First-principles data

When Bi2GeSe4(0001) surface (space group R-3m) (outermost layer Se, subsurface Bi, from the bulk band edges) is calculated with r2SCAN+rVV10, the VBM depth below vacuum is 5.57 eV.

When K2Na(NH2)3(100) surface (space group P42/m) (outermost layer a half-occupied layer of K, subsurface Na, from the bulk band edges) is calculated with r²SCAN, the VBM depth below vacuum is 3.27 eV.

When ordered Mg0.25Cd0.5Zn0.25Se(110) surface (space group I-4) (outermost layer CdZnSe2, subsurface Se, from the bulk band edges) is calculated with r2SCAN+rVV10, the VBM depth below vacuum is 6.26 eV.

We ran HSE on spinel ZnSc2O4(111) surface (outermost layer a half-occupied layer of Sc, subsurface Zn, from the bulk band edges) and found that its VBM depth below vacuum is 5.12 eV.

We ran r²SCAN on the (100) surface of Ti2Fe2RhIrAl2 (space group P-4m2) (ending in TiFeIrAl over TiFeRhAl, from the bulk band edges) and found that its VBM depth below vacuum is 4.55 eV.

When β-TeO3(01-12) surface (outermost layer a half-occupied layer of O, subsurface O and Te, from the bulk band edges) is calculated with r²SCAN, the VBM depth below vacuum is 10.21 eV.

When the (101) surface plane of yttrium manganese aluminum oxide (YMnAlO5) (space group Pbam) (outermost layer a half-occupied layer of O, subsurface a half-occupied layer of Al, a half-occupied layer of Al, YO4, a half-occupied layer of O and 2 Mn, from the bulk band edges) is calculated with r2SCAN+U, the VBM depth below vacuum is 6.83 eV.

When the (10-17) surface of ilmenite-type ZnTiO3 (space group R-3) (ending in O over Zn, O and Ti2O2, from the bulk band edges) is calculated with HSE, the VBM depth below vacuum is 8.13 eV.

When In2SiF6(010) surface (space group Fmmm) (outermost layer 2 F, subsurface In2SiF2, from the bulk band edges) is calculated with HSE, the VBM depth below vacuum is 6.51 eV.

When ordered In0.5Al0.5N(100) surface (space group Pmc21) (outermost layer AlN, subsurface InN, from the bulk band edges) is calculated with HSE, the VBM depth below vacuum is 6.61 eV.

We ran HSE on CaNiP2O7(001) surface (space group P-1) (outermost layer a half-occupied layer of O, subsurface a half-occupied layer of O and Ca, from the bulk band edges) and found that its VBM depth below vacuum is 9.30 eV.

When perrierite-type Sr4Ti5Si4O22(001) surface (space group C2/m) (outermost layer 2 O, subsurface Ti4O4, from the bulk band edges) is calculated with HSE, the VBM depth below vacuum is 9.29 eV.

We ran HSE on CsNb(PO4)2(001) surface (space group C2/m) (outermost layer a half-occupied layer of Cs, subsurface O, from the bulk band edges) and found that its VBM depth below vacuum is 6.67 eV.

We ran r²SCAN on the (110) surface of Lu2O3 (space group Ia-3) (ending in Lu4O6 over O, from the bulk band edges) and found that its VBM depth below vacuum is 5.00 eV.

We ran r²SCAN on the (10-11) surface plane of rubidium ytterbium oxide (RbYbO2) (space group R-3m) (outermost layer a half-occupied layer of Rb, subsurface O, from the bulk band edges) and found that its VBM depth below vacuum is 1.89 eV.

When half-Heusler ThPtSn(111) surface (outermost layer Th, subsurface Pt, from the bulk band edges) is calculated with r²SCAN, the VBM depth below vacuum is 2.58 eV.

We ran HSE on the (001) surface plane of barium gadolinium palladium oxide (BaGd2PdO5) (space group P4/mbm) (outermost layer a half-occupied layer of O, subsurface Gd2O, from the bulk band edges) and found that its VBM depth below vacuum is 6.81 eV.

We ran HSE on the (110) surface plane of magnesium zinc molybdenum nitride (Mg2ZnMoN4) (space group I-42m) (outermost layer a half-occupied layer of Mg, subsurface N, from the bulk band edges) and found that its VBM depth below vacuum is 6.18 eV.

We ran HSE on the (110) surface plane of silver cadmium gallium selenide (AgCd2GaSe4) (space group I-42m) (outermost layer Se, subsurface 2 Cd, from the bulk band edges) and found that its VBM depth below vacuum is 6.17 eV.

When PdGeF6(0001) surface (space group R-3) (outermost layer a half-occupied layer of Pd, subsurface 3 F, from the bulk band edges) is calculated with r²SCAN, the VBM depth below vacuum is 8.86 eV.

We ran r²SCAN on the (131) surface plane of nickel oxide (Ni5O6) (space group C2/m) (outermost layer O, subsurface Ni5O4, from the bulk band edges) and found that its VBM depth below vacuum is 5.04 eV.

We ran r2SCAN+rVV10 on the (130) surface plane of barium lanthanum telluride (BaLa2Te4) (space group Cmcm) (outermost layer BaTe, subsurface 2 Te, from the bulk band edges) and found that its VBM depth below vacuum is 4.86 eV.

When the (101) surface plane of strontium aluminum nitride (Sr3Al2N4) (space group Pnna) (outermost layer Sr, subsurface Sr and N, from the bulk band edges) is calculated with r²SCAN, the VBM depth below vacuum is 2.19 eV.

When Sr3(BO3)2(10-11) surface (space group R-3c) (outermost layer O, subsurface SrBO, from the bulk band edges) is calculated with r²SCAN, the VBM depth below vacuum is 4.06 eV.

When the (10-1) surface plane of lead cobalt tungsten oxide (Pb2CoWO6) (space group C2/m) (outermost layer 2 O, subsurface O, from the bulk band edges) is calculated with r2SCAN+U, the VBM depth below vacuum is 5.92 eV.

When BaLaAgTe2S(100) surface (space group Cmcm) (outermost layer BaLaAgTe2S, subsurface BaLaAgTe2S, from the bulk band edges) is calculated with HSE, the VBM depth below vacuum is 4.82 eV.

When the (011) surface of BiCo2BP2O10 (space group P21/m) (ending in O over O, O and P, from the bulk band edges) is calculated with HSE, the VBM depth below vacuum is 8.99 eV.

When the (100) surface plane of hafnium sulfide (HfS2) (space group Fd-3m) (outermost layer HfS2, subsurface HfS2, from the bulk band edges) is calculated with HSE, the VBM depth below vacuum is 6.57 eV.

We ran r²SCAN on the (110) surface plane of calcium aluminum phosphide (Ca3Al2P4) (space group C2/c) (outermost layer AlP, subsurface Ca, from the bulk band edges) and found that its VBM depth below vacuum is 4.11 eV.

When CaAl2Si2-type BaMg2As2(0001) surface (outermost layer a half-occupied layer of Ba, subsurface As, from the bulk band edges) is calculated with r2SCAN+rVV10 (remark: The ionisation energy lies outside the usual range, so it may be wrong), the VBM depth below vacuum is 1.63 eV.

We ran r2SCAN+rVV10 on ordered Ba0.8Ca0.2S(10-14) surface (space group R-3m) (outermost layer S, subsurface Ba, S and Ba, from the bulk band edges) and found that its VBM depth below vacuum is 5.38 eV.

When La2(HPO3)3·H2O(100) surface (space group C2/c) (outermost layer HO, subsurface H, from the bulk band edges) is calculated with HSE, the VBM depth below vacuum is 8.58 eV.